## TaW3Mo4Ru4Pt4 in Immm, -3% biaxial strain in the (001) plane
GGA-PBEsol results
density of states N(E) averaged over approximately EF ± 0.4 eV: 0.669 states/eV per atom
strain energy per atom: 45.45 meV per atom
mean in-plane stress (negative in compression): -17.03 GPa

## Zr4V5 in I4/mmm, no spin
HSEsol results
density of states N(E) averaged over approximately EF ± 0.4 eV: 1.101 states/eV per atom

## TaW3Se8 in Pmm2, -0.8% biaxial strain in the (010) plane
rev-vdW-DF2 results
remark: doubtful: the average over energy may be far from the value at the Fermi level itself, and can even change the other way
density of states N(E) averaged over approximately EF ± 0.4 eV: 0.317 states/eV per atom

## In3Ga5N5As3 in Pmm2
LAK results
density of states N(E) averaged over approximately EF ± 0.4 eV: 0.059 states/eV per atom